Simulation summary

crystal  symmetry  method  density [g/cm³]  mean distance to the nearest neighbour [Å]  lattice constant a [Å]  lattice constant b [Å]  lattice constant c [Å]  β of the conventional cell [°]
Al3Ga4InSbAs7  Pm  DFT-PBEsol  4.824  2.469  7.064  4.086  13.57  100.0